DFT results

1. trigonal Ca1 O6 Ta2 (P3̄1m): DFT-r2SCAN shear modulus μ 55 GPa, Young's modulus 143 GPa
2. monoclinic Al4 Mo1 Re7 (P2/m): DFT-r2SCAN shear modulus μ 146 GPa, Young's modulus 370 GPa
3. trigonal Ag2 Hf2 N1 (P3̄m1): DFT-r2SCAN shear modulus μ 37 GPa, Young's modulus 100 GPa
4. rhombohedral Cu3 Se1 Te3 V1 (R3m): DFT-r2SCAN shear modulus μ 22 GPa, Young's modulus 54 GPa